First-principles data

Q: What does r2SCAN + T-matrix and Boltzmann transport give for Te_Si in Si (charge state +2, free-carrier scattering neglected) (remark: this method missed its lab check on dopants that give free carriers)?
A: The kL (300 K, defect conc. 1e17 cm⁻³) is 164 W/(m·K), the lattice thermal conductivity at room temperature for a defect concentration of 1 × 10¹⁸ cm⁻³ is 157 W/(m·K), the 300 K lattice thermal conductivity at a defect density of 1E19 cm-3 is 129 W/(m·K) and the lattice thermal conductivity at room temperature for a defect concentration of 1 × 10²⁰ cm⁻³ is 69.1 W/(m·K).

Task: estimate the r2SCAN+rVV10 result for an N atom (in C4H10NSi; bonded to 2 C and Si, and to Ru of the surface) of reacted SiH3(NEt2) (split into C4H10NSi (on Ru) and 3 × H (on Ru)) on pristine ruthenium (0001) substrate (coverage 0.99 × 10¹⁴ cm⁻²) (remark: other products may be lower).
Answer: N-C bond length (min) 1.48 angstrom, maximum bond distance r_max(N–C) 1.49 angstrom, d(N–Si) 1.82 angstrom, interatomic distance of the N-Ru bond (adsorbate to substrate) 2.22 angstrom and perpendicular height above the outermost heavy atom of the adsorbate-free substrate 2.3 angstrom

Q: What does DFT (LDA) give for tetragonal (P42/nmc) ZrO2 with Al on 6.25% of the cation sites, Y on 6.25% of the cation sites and compensating vacancies on 3.12% of the O sites (stress-free, one quasi-random Zr28Al2Y2O62 cell) (remark: not checked against measurements)?
A: The ε∞ (mean) is 5.35.

Q: What does rev-vdW-DF2 give for an ordered monolayer of the carboxylic acid C9H18O2 (R-COOH → RCOO* + ½ H2, R = octyl) on bare Mo(110) (3.58 molecules per nm², 1 per cell) (remark: a carboxylate has bent over, and binds through its carbon too)?
A: The number of gauche defects in the chains is 0 per cell, the average number of bonds formed with the substrate is 6 per molecule, the bond length ⟨r(O_mol–Mo_surf)⟩ is 2.17 angstrom and the bond length ⟨r(C_mol–Mo_surf)⟩ is 2.40 angstrom.

Q: What does ωB97X-D3(BJ) give for gaseous NFCl2⁺ (doublet, cation of: dichlorofluoroamine)?
A: The N–F interatomic distance is 1.316 angstrom, the distance from the nitrogen centre to a ligand chlorine atom is 1.626 angstrom, the θ(Cl–N–Cl) is 125 deg and the Cl–N–F interatomic angle is 116 deg.

Q: What does B2GP-PLYP-D3(BJ)//ωB97X-D3(BJ) give for gaseous Ru(EtCp)Me(CO)2 (name: dicarbonyl(ethylcyclopentadienyl)(methyl)ruthenium) (remark: not checked against measurements; an electronic state is unsure)?
A: The first vertical ionization energy is 8.29 eV.

Task: estimate the DFT-HSE06 result for Cr_Nb in ferroelectric LiNbO3 (R3c, #161) (remark: less sure for a partly filled d or f shell; a charge may not be stable; the host's gap is unsure; this method missed its lab check).
Answer: (+/0) charge transition level above the VBM 1.87 eV, (+/0) charge transition level below the CBM 3.36 eV, (0/-) charge transition level above the VBM 2.07 eV, (0/-) charge transition level below the CBM 3.16 eV, (-/2-) charge transition level above the VBM 2.27 eV and (-/2-) charge transition level below the CBM 2.96 eV

Task: estimate the DFT-r2SCAN result for a-SiO2/a-InGaZnO4 interface with a nearby oxygen vacancy (interface 2, depth 3.1 Å into a-InGaZnO4, CN(Ga) = 1, CN(In) = 1, CN(Zn) = 1) (remark: one site in one model; the glass itself may hold the carrier; not converged with the cell's size; a lower structure may be missing; the same calculation in HSE06 missed its lab check).
Answer: thermodynamic charge-state transition energy (+2/0) measured from the valence band top of amorphous InGaZnO4 1.46 eV

Task: estimate the DFT-r2SCAN result for a Ga atom (bonded to 4 O; 2.34 Å from the defect) at interstitial H (charge -1; as a hydroxyl; nearest metals Ga at 2.3 Å, Ga at 2.4 Å, Zn at 2.6 Å, Zn at 2.6 Å and Zn at 2.6 Å) in amorphous In-Ga-Zn-O (In:Ga:Zn = 2:1:1) (remark: not checked against measurements; a learned potential made the glass; it may ionize in a larger cell; metals trap two of the electrons, and in HSE06 such forms are almost never as stable as charge +1; without the cell's charged background, about 0.2 eV higher per unit of positive charge; with the core hole its sign may differ).
Answer: initial-state Ga 1s core-level binding energy shift relative to the Ga average in the defect-free film 0.22 eV and defect-induced initial-state shift in the Ga 1s binding energy of the same atom -0.01 eV

Q: What does B2GP-PLYP-D3(BJ)//ωB97X-D3(BJ) give for the gas-phase dissociative ionization e⁻ + BMe(NMe2)2 → BMe(NMe2)⁺ + NMe2 + 2 e⁻ (remark: not checked against measurements)?
A: The thermochemical reaction threshold ΔE(0 K) is 10.20 eV.

Task: estimate the DFT-PBEsol result for Ge-alloyed polar Pca2₁ Hf0.5Zr0.5O2 with Ge on 18.8% of cation sites (0 GPa, one Hf13Zr13Ge6O64 quasirandom supercell, spatially uniform +P to −P switching, cross-plane oxygen motion through Pbcm) (remark: the same calculation in r2SCAN+rVV10 missed its lab check; the polar phase is strongly distorted; real films switch at far lower fields).
Answer: ideal coercive field from the steepest point of the switching energy profile, forward 21.9 MV/cm and ideal coercive field from the steepest point of the switching energy profile, backward 18.2 MV/cm

Q: What does DD-RSH-CAM give for Ca on Ge's site in zinc-blende GeSi (F-43m) (remark: a further charge may be stable)?
A: The max. stable charge state q is 0.00 e and the minimum stable charge q_min is -2 e.

Task: estimate the rev-vdW-DF2 result for CH3CHI adsorbed on Rh(111) (remark: some starts fell apart, so it may be short-lived).
Answer: net charge of the adsorbed species by Bader analysis 0.22 e, work function shift on adsorption at 1 adsorbate per 1.01 nm² -0.78 eV and highest harmonic wavenumber of the adsorbate 3074 cm-1

Q: What does RPBE give for interstitial F at the (211) twin boundary in θ-CuAl2 (0.74 nm² per solute atom) (remark: not checked against measurements)?
A: The Rice-Wang strengthening energy per solute atom (positive = strengthening, negative = embrittling), solute in its most stable site on either fracture surface is -1.16 eV.

Task: estimate the binary-encounter-Bethe (BEB) theory on Hartree-Fock orbitals with an ωB97M-V threshold result for gaseous Te(tBu) (name: (tert-butyl)tellurium) (remark: not checked against measurements).
Answer: maximum total electron ionization cross section σ_max 15.9 Å² and incident electron energy at maximum ionization cross section 65 eV

Task: estimate the scalar-relativistic CCSD(T) result for a two-atom system of uncharged I and Ba in free space (CM-frame energies, classical scattering off the repulsive wall of the lowest electronic state found) (remark: not checked against measurements).
Answer: momentum-transfer cross section at 100 eV 6.88 Å² and momentum-transfer cross section at 300 eV 4.14 Å²

Q: What does DFT-r2SCAN give for an O atom (bonded to 1 Ga and 3 Zn; 3.84 Å from the defect) at an O vacancy (charge 0; the missing O was bonded to 4 Zn; nearest metals Zn at 1.5 Å, Zn at 1.8 Å, Zn at 1.9 Å, Zn at 3.2 Å and Zn at 3.3 Å) in amorphous In-Ga-Zn oxide (In:Ga:Zn = 1:1:4) (remark: such values missed their lab check; a learned potential made the glass)?
A: The ¹⁷O quadrupolar coupling constant C_Q is -2.62 MHz and the asymmetry parameter η of the electric field gradient tensor is 0.65.

Q: What does DFT-HSE06 give for B on Si's site next to O on C's site in 4H-SiC (P63mc) (in its lowest form at each charge) (remark: not checked against measurements)?
A: The relaxation volume in charge state +1 with the Fermi level at the valence band maximum is -6.5 Å³, the Ω_rel for q = +1 with EF at the conduction-band minimum is -6.1 Å³, the dE_f/dε_∥ ((001) biaxial strain, tension positive, charge state +1, EF = E_VBM) is 77 meV/%, the rate of change of the formation energy with uniaxial-stress tensile strain along [100], q = +1, Fermi energy at the valence band edge, lowest value over orientations is -13 meV/% and the formation energy change per unit tensile strain under [100] uniaxial stress, highest value over orientations, q = +1, EF at the valence band maximum is 118 meV/%.

Q: What does r2SCAN+rVV10 give for ilmenite LaErO3 (sp. gr. R-3, zero applied stress) (remark: not checked against measurements; the ilmenite-type cell's phonons weren't tested)?
A: The min(a, b, c) is 5.924 angstrom, the middle lattice parameter is 5.924 angstrom, the lattice constant along the longest crystallographic axis is 15.359 angstrom, the Vf.u. is 77.79 Å³ and the max. displacement from ideal site is 0.15 angstrom.

Task: estimate the rev-vdW-DF2 result for the bond scission of adsorbed SiCl2 that gives SiCl* and Cl* on copper (111).
Answer: Si–Cl distance in the transition state, breaking bond 2.69 angstrom, ν_imag of the transition state (magnitude, slab frozen) 108 cm-1, net Bader charge of the adsorbate at the transition state -0.17 e and zero-point energy correction to the forward activation energy -0.02 eV

Task: estimate the r2SCAN+rVV10 result for polar orthorhombic HfO2 (S.G. 29, Pca21), 4.69% O site vacancies, uncompensated (0 GPa, relaxed Hf32O61 supercell, single domain, 1-axis on the long axis, 3-axis on the polarization vector as defined from cubic fluorite) (remark: not checked against measurements).
Answer: d33 -3.9 pm/V, d31 -1.6 pm/V, d32 -1.8 pm/V, d15 -1.6 pm/V, d24 6.8 pm/V and d33,f with in-plane substrate clamping, along c -5.06 pm/V

Task: estimate the r2SCAN-D4//ωB97X-D3(BJ) result for the gas-phase dissociative ionization e⁻ + Si(NHSiMe3) → Si⁺ + NHSiMe3 + 2 e⁻ (remark: not checked against measurements).
Answer: thermochemical reaction threshold ΔE(0 K) 12.78 eV

Task: estimate the CCSD(T)//ωB97X-D3(BJ) result for gaseous SnF3Br (name: bromotrifluorotin) (remark: not checked against measurements).
Answer: first vertical ionization energy 12.31 eV, adiabatic ionization energy 11.66 eV, vertical electron affinity 1.37 eV, electron affinity E(optimized neutral) − E(optimized anion) 2.46 eV and negative-ion vertical detachment energy 3.80 eV

Q: What does PBE0-D4//rev-vdW-DF2 give for solid Ru(C5H4F)2 (C5H4F has SMILES Fc1cc[cH-]c1) (molecular crystal, SG P21/c, 4 f.u./primitive cell, hypothetical packing modeled on the Fe analog) (remark: the same calculation in rev-vdW-DF2 missed its lab check on differences between like compounds)?
A: The vibrationless sublimation energy Δ_subE at 0 K is 85.2 kJ/mol, the enthalpy change on sublimation at 298 K is 79.4 kJ/mol and the static sublimation energy (D4 dispersion term only) is 87.3 kJ/mol.

Q: What does CCSD(T)//ωB97X-D3(BJ) give for the gas-phase ion-pair formation e⁻ + Te(SiH3)2 → Te(SiH3)⁻ + SiH3⁺ + e⁻ (remark: not checked against measurements)?
A: The thermochemical reaction threshold ΔE(0 K) is 8.36 eV.

Q: What does DFT-r2SCAN give for Mg on Ga's site next to interstitial H in wurtzite GaN (P63mc) (in its lowest form at each charge) (remark: not checked against measurements)?
A: The Ω_rel at q = 0 is 5.8 Å³, the strain derivative of the formation energy in charge state 0 under tensile biaxial strain in the (001) plane is -102 meV/%, the strain derivative of the defect formation energy for uniaxial stress along [100] (tensile strain positive), charge state 0, minimum over defect orientations is -63 meV/% and the strain derivative of the defect formation energy for uniaxial stress along [100] (tensile strain positive), charge state 0, maximum over defect orientations is -20 meV/%.

Task: estimate the rev-vdW-DF2 result for ring-C6 adsorbed on Si-terminated NbSi2(10-12) (ring-C6: a ring of bare carbon atoms) (remark: this method missed its lab check; the surface itself rearranges).
Answer: reaction energy of formation from gaseous CH4 and gaseous H2 9.71 eV

Q: What does transition-state theory on r2SCAN+rVV10 give for the reaction Ru(chd)(CO)3 → Ru(chd)(CO)2* + CO* (with further changes of bonds; Ru(chd)(CO)3 = tricarbonyl(1,3-cyclohexadiene)ruthenium) on bare C54-phase TiSi2(001) (at a gas pressure of 10 Pa, in a 1.57 nm² simulation cell) (remark: this method missed its lab check on sticking probabilities; includes a rearrangement of the surface; other bonds change too; the adsorbed molecule has a nearly broken bond; the slab has a lower form; with estimated vibrations)?
A: The Arrhenius activation energy of the reaction from the adsorbed state at 250 °C is 0.72 eV, the lg(A/s⁻¹) for the forward reaction of the adsorbed reactant, T = 250 °C is 13.1 and the log10 of the rate constant from the adsorbed state in s⁻¹ at 250 °C is 6.2.

Task: estimate the ωB97M-V/SMD//B3LYP-D4 with no outer waters result for the aqueous [AuBr2(H2O)2]⁺ ion (square-planar configuration, multiplicity 1).
Answer: WBI of the Au-Br bond 0.65 and Au–OH2 Wiberg bond index 0.23

Q: What does r2SCAN+rVV10 give for polar orthorhombic Pca2₁ HfO2 with an O vacancy at the 180° domain wall on (010) (defect of charge +2 at the 3-coordinated O site (0.25, 0.75, 0.25) in paraelectric parent coordinates, one per 106 Å² of Pbca-like wall, tetragonal pattern inverted, polar layers unshifted, oxygen traversing the cation plane as the wall advances) (remark: not checked against measurements; uncorrected for its images' field, which can attract the wall)?
A: The ΔE‡ of the domain-wall step through the defect, easier direction is 1.493 eV, the energy barrier for the domain wall to step through the defect in the harder direction is 1.582 eV, the Ea for domain-wall motion past the defect (overall, easy direction) is 1.911 eV and the overall energy barrier for the domain wall to pass the defect, harder direction is 1.911 eV.

Q: What does HSE06 ΔSCF give for a Si atom (bonded to 4 C at 1.80 to 1.92 Å; 1.8 Å from the defect's centre; 1.3 Å into the 4H-SiC from the interface at the C face (000-1) of 4H-SiC) at a C dangling bond (backed by three Si) (charge -1; 0.7 Å into the 4H-SiC from the interface at the C face (000-1) of 4H-SiC) in a stack of SiO2 on the polar faces of 4H-SiC (model 3) (remark: atoms' shifts narrowly missed their lab check; one small model of the interface; the frozen core made Si's shifts 12% too large in test molecules)?
A: The Si 2p CLS vs. the same atom with the defect absent is -1.01 eV.

Q: What does rev-vdW-DF2 give for NH adsorbed on the Si-terminated Mo3Si(110) surface (remark: this method missed its lab check)?
A: The reaction energy of formation from gaseous NH3 and gaseous H2 is -0.38 eV.